First-principles data

* Zn3In2F8 in C2/m: r²SCAN+rVV10 effective mass of electrons at an angle of 3° to the crystallographic c axis 0.63 m_0, conduction-band effective mass 3° off the bc-plane normal 0.80 m_0, electron effective mass along the b axis 0.92 m_0
* K5IBr4 in I4/mmm: r²SCAN+rVV10 in-plane electron effective mass m*_ab 0.39 m_0, conduction-band effective mass along c 0.40 m_0
* Sr3Sm2UN6 in C2/m: r2SCAN m_e* at 13° from the ab-plane normal 2.1 m_0, electron effective mass along the b axis 2.2 m_0, conduction-band effective mass at 13° from the a axis 2.3 m_0
* In2NbCl6 in P21/c: r²SCAN+rVV10 electron effective mass along the b axis 2.0 m_0, effective mass of electrons at an angle of 6° to the crystallographic c axis 8.2 m_0, conduction-band effective mass 6° off the bc-plane normal 20 m_0
* Cu6GeMoS8 in P63mc: r2SCAN in-plane electron effective mass m*_ab 5.9 m_0, conduction-band effective mass along c 10 m_0
* orthorhombic perovskite zinc metagermanate: r2SCAN electron effective mass along the b axis 0.25 m_0, conduction-band effective mass along c 0.27 m_0, electron effective mass m_e* along the a direction 0.27 m_0
* Ag3Cd2PuO6 in C2/m: r2SCAN conduction-band effective mass along c 31 m_0
* TmAgSe2 in P212121: r2SCAN electron effective mass m_e* along the a direction 0.42 m_0, electron effective mass along the b axis 1.6 m_0, conduction-band effective mass along c 2.4 m_0
* LiZnP3O9 in P212121: r2SCAN electron effective mass along the b axis 0.52 m_0, electron effective mass m_e* along the a direction 0.52 m_0, conduction-band effective mass along c 0.54 m_0
* magnesium aluminate in P3m1: r2SCAN in-plane electron effective mass m*_ab 0.41 m_0, conduction-band effective mass along c 0.46 m_0
* C4H10CdN6OS2 in P2/c: r²SCAN+rVV10 electron effective mass along the b axis 4.0 m_0, electron effective mass along an axis tilted 13 degrees from [101] 4.9 m_0, electron effective mass along an axis tilted 12 degrees from [10−1] 25 m_0
* LaHSe in P63/mmc: r2SCAN in-plane electron effective mass m*_ab 0.41 m_0, conduction-band effective mass along c 0.51 m_0
* Ca3V2Si4O14 in C2/c: r²SCAN+U conduction-band effective mass along c 4.3 m_0
* Ag3US4 in P2/c: r2SCAN electron effective mass along the b axis 8.6 m_0, electron effective mass along an axis tilted 3 degrees from [10−1] 9.8 m_0, electron effective mass along [101] 12 m_0
* C7H4F2O2 in P21/c: r²SCAN+rVV10 electron effective mass along the b axis 1.5 m_0, electron effective mass m_e* along the a direction 4.7 m_0
* Cs2CrIF6 in I4/mmm: r²SCAN+U in-plane electron effective mass m*_ab 11 m_0, conduction-band effective mass along c 0.28 m_0
* KCaInCl4 in I4mm: r²SCAN+rVV10 in-plane electron effective mass m*_ab 0.64 m_0
* Na2Ga2SiS6 in Fdd2: r2SCAN electron effective mass m_e* along the a direction 0.27 m_0, conduction-band effective mass along c 0.43 m_0, electron effective mass along the b axis 0.64 m_0
* BiMnO2Cl in P21/m: r²SCAN+U+rVV10 electron effective mass along the b axis 0.56 m_0, conduction-band effective mass along c 0.85 m_0, electron effective mass perpendicular to the bc plane 1.4 m_0
* Ca2Y3NpN6 in C2/m: r2SCAN electron effective mass along the b axis 0.38 m_0, electron effective mass along an axis tilted 10 degrees from [101] 0.39 m_0, electron effective mass along an axis tilted 10 degrees from [10−1] 1.6 m_0
* CON6 in Pnma: r²SCAN+rVV10 conduction-band effective mass along c 1.8 m_0, electron effective mass along the b axis 11 m_0, electron effective mass m_e* along the a direction 35 m_0
* YbYGe2O7 in C2: r2SCAN m_e* at 11° from the ab-plane normal 26 m_0, electron effective mass along the b axis 43 m_0
* rubidium metaphosphate in Pnma: r2SCAN conduction-band effective mass along c 0.48 m_0, electron effective mass m_e* along the a direction 0.53 m_0, electron effective mass along the b axis 0.54 m_0
* C10H22 in P-1: r²SCAN+rVV10 electron effective mass along an axis tilted 21 degrees from [110] 1.3 m_0, electron effective mass along an axis tilted 17 degrees from [1−10] 4.1 m_0, m_e* at 10° from the ab-plane normal 8.8 m_0
* Rb2Li3AlO4 in Ibam: r2SCAN conduction-band effective mass along c 0.41 m_0, electron effective mass m_e* along the a direction 0.48 m_0, electron effective mass along the b axis 0.48 m_0
* triniobium octachloride in P-3m1: r²SCAN+rVV10 in-plane electron effective mass m*_ab 4.5 m_0
* K4ZnP2 in R-3m: r²SCAN+rVV10 in-plane electron effective mass m*_ab 0.32 m_0, conduction-band effective mass along c 0.27 m_0
* GeVI4 in C2/m: r²SCAN+U+rVV10 electron effective mass along the b axis 0.26 m_0, effective mass of electrons at an angle of 11° to the crystallographic c axis 0.49 m_0, conduction-band effective mass 11° off the bc-plane normal 2.1 m_0
* KRaCl3 in R-3: r²SCAN+rVV10 in-plane electron effective mass m*_ab 0.50 m_0, conduction-band effective mass along c 0.45 m_0
* RbMnMo2O8 in C2/m: r²SCAN+U electron effective mass along the b axis 13 m_0, electron effective mass m_e* along the a direction 27 m_0
* C15H14BrNO2 in P-1: r²SCAN+rVV10 conduction-band effective mass at 14° from the a axis 1.1 m_0, m_e* at 18° from the ab-plane normal 2.0 m_0, m_e* (⊥ ac) 15 m_0
* K2PbNpSe4 in P2/m: r²SCAN+rVV10 electron effective mass along the b axis 4.9 m_0